When Br_Se in rhombohedral GeSb₂Se₂Te₂ in R3̄m (substitution level 1/8) is calculated with DFT-PBEsol, the ΔE_sub is -0.35 eV.